DFT results

## Nb2Te3 (010) surface (space group C2/m), 5.5 Å thin film
PBEsol results
average DOS within approximately ±0.2 eV of the Fermi level: 0.587 states/eV per atom

## MnPt6Zn5 (010) surface (space group Cmmm), 6.0 Å thin film
PBEsol results
remark: not the ground state; doubtful
average DOS within approximately ±0.2 eV of the Fermi level: 0.297 states/eV per atom

## La4Pd2Ag5 (100) surface (space group P2/m), 22.1 Å thin film
HSE06 results
average DOS within approximately ±0.2 eV of the Fermi level: 0.586 states/eV per atom

## CoPd3Ni3 (space group R3m)
r2SCAN results
average DOS within approximately ±0.2 eV of the Fermi level: 0.949 states/eV per atom
spin polarization near the Fermi level: -67.06 %
largest single-site spin moment (m_max): 2.086 μB

## ordered Ta0.5Nb1.5C (010) surface (space group Pmn2_1), 10.9 Å thin film
PBEsol results
average DOS within approximately ±0.2 eV of the Fermi level: 0.679 states/eV per atom

## Sc2Ge (101) surface (space group P4/nmm), 10.6 Å thin film
r2SCAN results
average DOS within approximately ±0.2 eV of the Fermi level: 1.171 states/eV per atom

## Ca2YAg (110) surface (space group P4mm), 5.2 Å thin film
PBEsol results
average DOS within approximately ±0.2 eV of the Fermi level: 1.013 states/eV per atom

## Fe4Co (10-11) surface (space group P-3m1), 8.4 Å thin film
PBEsol results
remark: doubtful
average DOS within approximately ±0.2 eV of the Fermi level: 1.440 states/eV per atom
spin polarization near the Fermi level: -6.01 %
largest single-site spin moment (m_max): 2.624 μB

## HfTi2C2N (space group I4mm), (110) surface, 6.6 Å film
optB88-vdW results
average DOS within approximately ±0.2 eV of the Fermi level: 0.285 states/eV per atom

## Ru2AlSi (110) surface (space group P4/mmm), 8.3 Å thin film
r2SCAN results
remark: doubtful
average DOS within approximately ±0.2 eV of the Fermi level: 0.537 states/eV per atom

## Hf3Zr6N (010) surface (space group Cmc2_1), 8.4 Å thin film
optB88-vdW results
average DOS within approximately ±0.2 eV of the Fermi level: 1.163 states/eV per atom

## BaAgZn2 (11-20) surface (space group R3m), 9.0 Å thin film
LDA results
average DOS within approximately ±0.2 eV of the Fermi level: 0.764 states/eV per atom

## Y3Zn2Ga, (110) surface slab, roughly 8 Å in thickness, outermost Ga sites occupied by Al
mBEEF results
average DOS within approximately ±0.2 eV of the Fermi level: 0.761 states/eV per atom

## CoNi2Al4 (001) surface (space group C2/m), 12.4 Å thin film
r2SCAN results
average DOS within approximately ±0.2 eV of the Fermi level: 0.594 states/eV per atom

## PdAuCu3 (001) surface (space group C2/c), 6.5 Å thin film
WC results
average DOS within approximately ±0.2 eV of the Fermi level: 0.314 states/eV per atom

## MoRu4Al3 (space group I4/mmm), (100) surface, 8.5 Å film
r2SCAN results
average DOS within approximately ±0.2 eV of the Fermi level: 0.660 states/eV per atom

## V4Pd (space group Fmmm)
HSE06 results
average DOS within approximately ±0.2 eV of the Fermi level: 0.818 states/eV per atom

## ScTe (space group P4/nmm)
BEEF-vdW results
average DOS within approximately ±0.2 eV of the Fermi level: 0.654 states/eV per atom
average v_F: 3.633 10⁵ m/s

## Co2Cu5 (space group Immm)
r2SCAN+rVV10 results
average DOS within approximately ±0.2 eV of the Fermi level: 0.519 states/eV per atom
spin polarization near the Fermi level: -48.77 %
largest single-site spin moment (m_max): 1.943 μB

## Ba2MgAu (11-20) surface (space group R3m), 14.2 Å thin film
vdW-DF-C09 results
average DOS within approximately ±0.2 eV of the Fermi level: 0.735 states/eV per atom

## MnFe5Ni4 (space group P4mm)
HSE06 results
remark: doubtful: differences from other cells or methods may come from unequal k-meshes, smearings or other settings
average DOS within approximately ±0.2 eV of the Fermi level: 0.407 states/eV per atom
spin polarization near the Fermi level: -51.99 %

## La5NiTe2 (010) surface (space group Pbam), 18.8 Å thin film
HSE06 results
average DOS within approximately ±0.2 eV of the Fermi level: 0.838 states/eV per atom

## Y3RhIn2Al3 (10-10) surface (space group P-62m), 6.2 Å thin film
r2SCAN+SOC results
remark: doubtful
average DOS within approximately ±0.2 eV of the Fermi level: 0.890 states/eV per atom

## BaCuSi (100) surface (space group P4/nmm), 8.3 Å thin film
HSE12+SOC results
remark: doubtful
average DOS within approximately ±0.2 eV of the Fermi level: 0.271 states/eV per atom